Calculations on KCu3MnS4 (potassium copper manganese sulfide) [No. 215] with PBEsol yield a volume of 20 Å³ per atom.